Calculated properties

We ran HISS on F occupying the oxygen site in amorphous 1:2:1 In-Ga-Zn oxide (3-fold O site, pre-defect bonds to Ga of 1.88/1.93/1.98 Å) (remark: a learned potential made the glass; not checked against measurements; one site in one model) and found that its O-vacancy filling reaction energy vs. ½F$_{2}$ (q$_{empty}$ = 0, q$_{filled}$ = +1, E$_{F}$ at CBM, favorable below zero) is -4.83 eV and its O-vacancy filling reaction energy vs. ½F$_{2}$ (q$_{empty}$ = +2, q$_{filled}$ = +1, E$_{F}$ at CBM, favorable below zero) is -4.89 eV.
When an O atom (bonded to 3 In and 1 Zn; to 2 In and 1 Zn without the defect; 3.90 Å from the defect) at an O vacancy holding one H (charge -1; as H on metal; the missing O was bonded to 1 In, 1 Ga and 1 Zn; nearest metals Zn at 1.8 Å, In at 2.4 Å, Ga at 2.8 Å, In at 2.9 Å and Zn at 3.0 Å) in amorphous InGaZnO$_{4}$ with a low mass density of 5.53 g cm⁻³ is calculated with r2SCAN (remark: such values missed their lab check; a learned potential made the glass; metals trap two of the electrons, and in HSE06 such forms are almost never as stable as charge +1; includes a lasting rearrangement of the glass), the nuclear quadrupole coupling constant C_Q of ¹⁷O is -3.50 MHz and the quadrupolar asymmetry is 0.39.
We ran transition-state theory on r2SCAN+rVV10 on the reaction O-H* + MoOF4 → O-MoOF3* + HF at a full inhibitor layer of bis(dimethylamino)dimethylsilane (bound by SiMe2(NMe2)2 + H* → SiC4H12N* + C2H7N; 1.8 per nm²), less one molecule per cell, on non-crystalline Al$_{2}$O$_{3}$ with 7.2 surface OH groups per square nanometer (in-plane cell area 1.11 nm², pressure of the gas 10 Pa) (remark: not checked against measurements; its electronic state is in doubt; one patch of a glass that a learned potential made; the slab has a lower form; with estimated vibrations) and found that its log10 of the attempt frequency for reaction from the adsorbed state in s⁻¹ at 400 °C is 13.2 and its log10 of the reaction probability per surface collision at 400 °C is 0.0.
We ran PBEsol ΔSCF on r2SCAN+rVV10 geometries on a C atom (bonded to 2 C and N) of intact adsorbed aniline on adsorbate-free (111) surface of CoSi$_{2}$ with Si/Co/Si as its top three atomic layers (at a coverage of 0.91/nm²) (remark: its lab check passed, but had no case like this) and found that its C 1s core-level binding energy relative to E$_{F}$ (calibrated against one experimental peak) is 285.80 eV.
When Sn on Si's site next to interstitial O in alpha-quartz SiO2 (space group P3221) (charge +1, spin 1/2, about C1 symmetry, nucleus: Si with 4 O at 1.59 to 1.62 Å, 5.17 Å from the atom with the most spin) is calculated with DD-PBE0 on HSE06 geometries, the spin density integrated over the atom's Voronoi cell is 0.000 electrons.
We ran RPBE//PBE0-D3(BJ) on the gas-phase reaction Co(CO)4 → Co(CO)3 + CO (remark: the same calculation in ωB97M-V missed its lab check) and found that its ΔH$_{rxn}$ at 298 K is 126.3 kJ/mol.
We ran RPBE//rev-vdW-DF2 on Si2Cl6 adsorbed on Si-terminated Mo5Si3(110) (remark: the same calculation in rev-vdW-DF2 missed its lab check) and found that its adsorption energy ΔE$_{ads}$ (exothermic negative) is 0.29 eV and its E$_{form}$ (ref. HCl(g), SiH$_{4}$(g), H$_{2}$(g)) is -3.73 eV.
We ran RPBE on pseudomorphic zinc on palladium (111) (remark: the same calculation in r2SCAN+rVV10 missed its lab check on wetting; the slab's magnetism may be an artefact) and found that its incremental formation energy per atom of layer 1 vs. unstrained bulk metal (negative values indicate wetting) is -0.65 eV, its per-atom energy of added monolayer 2 with the unstrained bulk metal as zero is -0.09 eV, its per-atom energy of added monolayer 3 with the unstrained bulk metal as zero is -0.01 eV, its surface energy change Δγ at 1 ML, with the film metal referenced to its bulk is -1.53 J m-2, its binding energy per atom of the first monolayer relative to free atoms (positive = bound) is 1.40 eV and its subsurface burial energy of the first monolayer, per atom (negative if burial is favored) is -0.47 eV.
When EtSH adsorbed on 4H-SiC(0001), with one H on each top Si atom (coverage 1.02 per nm², intact) is calculated with RPBE-D3//r2SCAN+rVV10 (remark: not checked against measurements), the adsorbate binding energy E$_{b}$ (more negative = stronger binding) is -0.28 eV.
When HfN (space group Fm-3m) (in tension along [100], other stresses relaxed) is calculated with r2SCAN (remark: this method missed its lab check; in r2SCAN an instability sets in before the peak), the theoretical tensile strength, taken at the first true-stress peak is 31.1 GPa and the ideal strength to Young's modulus ratio is 0.051.
When the Zn$_{\mathrm{Si}}$–Fe$_{\mathrm{i}}$ pair in Si (net magnetization 4 μB (q = 0), 3 μB (q = -1)) is calculated with HSE06 + one-dimensional multiphonon theory (remark: the carrier changes its orbital on the way; from an extrapolated curve; other routes probably dominate; such values missed their lab check badly, and real capture can be far faster), the direct nonradiative multiphonon electron capture cross section at T = 300 K, initial charge state 0 is 3.1e-17 cm², the direct nonradiative multiphonon electron capture cross section at T = 150 K, initial charge state 0 is 2.8e-18 cm², the direct nonradiative multiphonon electron capture cross section at T = 450 K, initial charge state 0 is 1.2e-16 cm², the electron capture coefficient C$_{n}$ at 300 K by direct multiphonon capture, initial charge state 0 is 6.4e-10 cm³/s and the thermal activation energy of σ$_{n}$ near 300 K, electron capture at q = 0 is 0.09 eV.
When gaseous PMe2(SMe) (name: (methanethiolato)dimethylphosphine) is calculated with B2GP-PLYP-D3(BJ)//ωB97X-D3(BJ) (remark: not checked against measurements; the ion is at best metastable), the adiabatic electron affinity (EA_a) is -0.52 eV and the negative-ion vertical detachment energy is 0.99 eV.
We ran LDA on rutile-type TiO$_{2}$ with 1 substitutional Sc on the Ti sublattice and 1 interstitial H per 8-formula-unit cell (lowest-energy arrangement identified, zero stress, space group P1, ideal rutile cell setting with a ≤ b) (remark: not checked against measurements) and found that its cell length a is 4.504 Å, its unit-cell dimension b is 4.662 Å, its lattice constant c is 2.959 Å, its volume per f.u. is 31.06 Å³ and its maximum angular distortion of the unit cell from 90° is 1.3 °.
When the transition state of the gas-phase oxidative addition RhCp + Si2H6 → Rh(SiH3)2Cp (S = 1 pathway, step 2 of 2) is calculated with ωB97X-D3(BJ), the imaginary frequency ν‡ (absolute value) is 161 cm^-1, the length of the extra rhodium-hydrogen bond connecting the two reaction partners is 1.74 Å, the Mayer bond order of the extra rhodium–hydrogen bond connecting the two reactant fragments is 0.37, the sum of Hirshfeld charges on the atoms of the first reactant is 0.11 e and the α minus β electron population on the first reactant's atoms is 1.77.
When dissociative electron capture by gaseous CdF$_{2}$ to give CdF + F⁻ is calculated with B2GP-PLYP-D3(BJ)//ωB97X-D3(BJ) (remark: not checked against measurements), the thermochemical threshold E$_{th}$(0 K) is 1.01 eV.
When gaseous Ca(OH) (name: hydroxocalcium) is calculated with binary-encounter-Bethe (BEB) theory on Hartree-Fock orbitals with an ωB97M-V threshold (remark: not checked against measurements), the total electron ionization (EI) cross-section maximum is 6.70 Å² and the electron energy at the peak of the ionisation cross section is 42 eV.
When gaseous Pt(acac) (name: (acetylacetonato)platinum) is calculated with B2GP-PLYP-D3(BJ)//ωB97X-D3(BJ) (remark: not checked against measurements), the IP_vert is 7.41 eV, the first adiabatic ionization energy is 6.99 eV, the vertical first electron affinity is 0.92 eV, the adiabatic electron affinity (EA_a) is 1.18 eV and the negative-ion vertical detachment energy is 1.63 eV.
When the S$_{\mathrm{O}}$–F$_{\mathrm{i}}$ pair in monoclinic HfO$_{2}$ (net charge +1, at the O lattice position having 3 Hf atoms 2.04 to 2.14 Å away) is calculated with r2SCAN (remark: such values missed their lab check), the O 1s initial-state CLS (binding-energy scale, perfect-crystal reference) of one atom at a distance of 2.4 Å from the defect centre is 0.49 eV, the oxygen 1s initial-state core-level shift (CLS) in binding energy with respect to the pristine crystal, for the one atom with the lower value among 2 inequivalent types 2.6 Å from the center of the defect is 0.48 eV, the initial-state O 1s core-level binding energy shift relative to the pristine crystal for an atom 2.6 Å from the defect center (higher value of 2 inequivalent site types at that distance) is 1.88 eV, the O 1s initial-state CLS (binding-energy scale, perfect-crystal reference) of one atom at a distance of 2.7 Å from the defect centre is 0.44 eV, the O 1s initial-state CLS (binding-energy scale, perfect-crystal reference) of one atom at a distance of 3.0 Å from the defect centre is 0.06 eV and the O 1s initial-state CLS (binding-energy scale, perfect-crystal reference) of one atom at a distance of 3.2 Å from the defect centre is 0.43 eV.
When perovskite PbTiO3 ((001) film at -2% biaxial strain, space group P4mm, pseudocubic axes a ≤ b) is calculated with r2SCAN+rVV10 (remark: not checked against measurements), the cell length a is 3.906 Å, the unit-cell dimension b is 3.906 Å, the lattice constant c is 4.135 Å, the volume per f.u. is 63.10 Å³ and the average M–X–M angle between connected octahedra is 167.5 °.
We ran r2SCAN+rVV10//rev-vdW-DF2 on the reaction cyclo[CH(CH(CH3)2)CH2CH2CH(CH3)CH2CH2]* → cyclo[C(CH(CH3)2)CH2CH2CH(CH3)CH2CH2]* + H* on Ru(10-11) (remark: not checked against measurements) and found that its ΔE$_{rxn}$ (species adsorbed separately) is -0.07 eV.
When dissociative electron capture by gaseous GeCl$_{2}$(OH) to give GeCl(OH) + Cl⁻ is calculated with ωB97M-V//ωB97X-D3(BJ) (remark: not checked against measurements), the thermochemical threshold E$_{th}$(0 K) is -1.82 eV.
We ran rev-vdW-DF2 on NH on P's site in free-standing monolayer phosphorene (remark: such values missed their lab check) and found that its charge-state transition level (+/0) referenced to the VBM is -0.37 eV, its charge-state transition level (+/0) under the CBM is 1.16 eV, its CTL (+1/0) w.r.t. vacuum is -5.53 eV, its charge-state transition level (0/-) referenced to the VBM is 0.66 eV, its charge-state transition level (0/-) under the CBM is 0.12 eV and its CTL (0/-1) w.r.t. vacuum is -4.50 eV.
When one impact of a neutral 25 eV Ar atom on pristine copper (111) surface (impact along the surface normal, target point offset 0.1 Å from the center of the largest top-layer opening, initial lateral distances 1.36 and 1.47 Å to top Cu atoms, substrate temperature 0 K, depths referenced to the highest host atom, positive inward) is calculated with r2SCAN molecular dynamics (remark: one trajectory, not a mean), the shortest projectile–atom distance in the 1.2 fs snapshot is 3.96 Å, the shortest projectile–atom distance in the 7.1 fs snapshot is 3.36 Å, the shortest projectile–atom distance in the 13 fs snapshot is 2.78 Å, the shortest projectile–atom distance in the 19.1 fs snapshot is 2.24 Å, the shortest projectile–atom distance in the 25.5 fs snapshot is 1.80 Å and the shortest projectile–atom distance in the 30.1 fs snapshot is 1.64 Å.
When a 3-layer stack of GaSe in AbbA BaaB AbbA stacking (sites lettered from the bottom, anions in capitals) is calculated with optB86b-vdW (remark: not checked against measurements), the theoretical band gap is 1.25 eV.